Calculated properties

Task: estimate the r2SCAN molecular dynamics result for one impact of a neutral 50 eV Ar atom on Si0.5Ge0.5(100)-(2×1), with one Cl on each dimer atom (incident at 55° from the normal, on a line that passes 1.64 Å from Cl 2.0 Å above the top and 1.44 Å from Cl 1.9 Å above the top, slab at 0 K) (remark: one trajectory, not a mean).
Answer: maximum E_recoil over all Cl atoms of the slab 12.36 eV